Calculated properties

bare Mo(110), ordered monolayer of the phosphonic acid C11H23O3P (R-PO(OH)2 → RPO3H* + ½ H2, R = undec-10-enyl), 3.58 molecules per nm², 1 per cell
functional: optB88-vdW on rev-vdW-DF2 geometries
remark: not checked against measurements; noisy by about 0.05 eV
work function of the bare surface: 4.85 eV

clean copper (111) surface, ordered monolayer of the thiol C4H10S (R-SH → RS* + ½ H2, R = butyl), 5.21 × 10¹⁴ molecules/cm², 2 per cell
functional: rev-vdW-DF2
remark: not checked against measurements
work function of the bare surface: 5.07 eV

clean silver (111) surface, ordered monolayer of the phosphonic acid C18H39O3P (R-PO(OH)2 → RPO3H* + ½ H2, R = octadecyl), 4.63 × 10¹⁴ molecules/cm², 1 per cell
functional: optB88-vdW on rev-vdW-DF2 geometries
remark: not checked against measurements; noisy by about 0.05 eV
work function of the bare surface: 4.78 eV

bare Au(111), ordered monolayer of the thiol C12H26S (R-SH → RS* + ½ H2, R = dodecyl), 5.49 molecules per nm², 2 per cell
functional: rev-vdW-DF2
remark: not checked against measurements; without the herringbone reconstruction
work function of the bare surface: 5.47 eV